Computed values

compound; symmetry; case; method; electron affinity [eV]
K2AgVCl6; P-3m1; (10-10) surface, 11.9 Å film; HSE06; 3.70
(11-20)-oriented MgAs2O6 surface; P-31m; 9.6 Å thick film; r2SCAN+D3(BJ); 5.13
magnesium selenide MgSe2; C2/m; (010) face, 8.9 Å thick film; HISS+SOC; 4.47
Mg2AgInSe4; Cm; (010) surface, 4.3 Å film; HSE06; 3.53
scandium indium sulfide ScIn3S6; P21/m; (010) face, 5.7 Å thick film; HSE06; 4.86
AgPbI3; Cmc21; sheet, 2 layers; r2SCAN+D3(BJ); 3.69
Cs2AuMnBr6; I4/mmm; (100) surface, 7.7 Å film; r²SCAN; 5.33
NaPSe3; C2/m; (010) surface, 7.7 Å film; HSE06; 2.99